First-principles data

According to DFT (r2SCAN), zinc-blende beryllium selenide [F-43m, no. 216] has a density of 4.25 g/cc, an energy relative to the most stable decomposition products of -939 meV atom⁻¹ and an E_coh of 4.10 eV atom⁻¹. In experiments on it, the density is 4.315 g/cm³ (sphalerite) and the cohesive energy is 725 kJ/mol (heats of formation).

According to DFT (r2SCAN), dysprosium aluminate perovskite has a density of 7.78 g/cc and an energy relative to the most stable decomposition products of -10 meV atom⁻¹. As measured, it has a density of 7.702 g/cm³ (perovskite, from unit-cell volume).

According to DFT (r2SCAN), La3SbSe2 [Immm, no. 71] has a density of 6.26 g/cc, an energy relative to the most stable decomposition products of 8 meV atom⁻¹, an E_coh of 5.25 eV atom⁻¹ and a total DOS at the Fermi energy of 0.50 per eV per atom.

At the DFT (r2SCAN) level, Gd2Ru2O7 [Fd-3m] shows a density of 7.79 g/cc, an energy relative to the most stable decomposition products of -14 meV atom⁻¹ and an E_coh of 6.08 eV atom⁻¹.

According to DFT (r2SCAN), Ba3Ir2O9 [R-3m, no. 166] has a density of 7.98 g/cc, an energy relative to the most stable decomposition products of 10 meV atom⁻¹ and an E_coh of 5.18 eV atom⁻¹.

According to r2SCAN+rVV10, Bi2In3S7 [Cmc21, no. 36] has a density of 5.57 g/cc, an energy relative to the most stable decomposition products of 124 meV atom⁻¹, an E_coh of 3.40 eV atom⁻¹ and a total DOS at the Fermi energy of 0.29 per eV per atom.

According to DFT (r2SCAN), RbNaO [P4/nmm, no. 129] has a density of 3.88 g/cc, an energy relative to the most stable decomposition products of -6 meV atom⁻¹ and an E_coh of 2.77 eV atom⁻¹.

According to r2SCAN+rVV10, AlSb2Se2Br4 [P-1, no. 2] has a density of 4.40 g/cc, an energy relative to the most stable decomposition products of 1 meV atom⁻¹ and an E_coh of 3.07 eV atom⁻¹.